Calculated properties

KVNiAs2 in I-4m2; r2SCAN shifted to the HSE06 gap; calculated energy difference ΔE (absorption onset minus band gap) 0.07 eV; energy at which direct absorption first reaches 10 per micrometre 1.02 eV; α_direct at λ = 589 nm 43 per μm; ideal solar cell efficiency for a 0.5 μm thick absorber with direct absorption only 26.7 %